Calculated properties

Crystal & Case & Theory & Remark & Result \\
\hline
freestanding Hf0.5Zr0.5O2 membrane with (011) faces and 8 cation layers, derived from the polar oIII polymorph (Pca2_1) & c is the polar axis, cation planes alternate between Hf and Zr, in-plane strain -3% (biaxial), nothing adsorbed & r2SCAN+rVV10 & not checked against measurements; includes the effect of the field from its faces' net charge; it may have no barrier to the lower form; only metastable & excess energy per surface area (mean of both faces, relative to the equally strained crystal) 2.361 J/m²; energy relative to the bulk monoclinic (P21/c) phase without strain 765.0 meV per cation; energy above the lowest structure found for this film 218 meV per cation \\
a free-standing (001) film of 6 cation layers cut from polar orthorhombic (Pca21) ZrO2 & polar axis c, with 2 NH3 taken up on each face per 27 Å² cell, faces named by its polarization as cut & HSE06 on r2SCAN+rVV10 geometries & not checked against measurements; the film left that phase as it relaxed, and what it became depends on the search & excess energy per surface area (mean of both faces, relative to the crystal and free NH3 at 0 K) 0.510 J/m²; energy relative to the bulk monoclinic (P21/c) phase and free NH3 at 0 K 204.3 meV per cation \\
(110)-cut slab of B1-GaN (Fm-3m) with 12 cationic layers and vacuum on both sides & without adsorbed species & r2SCAN+rVV10 & not checked against measurements; the film's outer layers changed phase; it may have no barrier to the lower form; only metastable & excess energy per surface area (mean of both faces, relative to the crystal) 1.867 J/m² \\